r2SCAN predicts that Al4AuCuSc6 (I4/mmm, No. 139) (remark: doubtful: the cell and its end members may not have kept one structure) has a ΔH_mix relative to Sc3CuAl2 (P4/mmm) and Sc3AuAl2 (P4/mmm) of 2.406 meV atom⁻¹.